crystal & space group & theory & volume [Å³ per atom] \\
\hline
Be2Hg3S4Se & Imm2 & GGA-PBEsol & 20.9 \\